DFT results

According to r²SCAN, cubic TiC (under uniaxial strain of +1% in the [111] direction) (remark: without LO-TO splitting) has a highest phonon wavenumber at q = 0 (without LO–TO splitting) of 514 cm-1.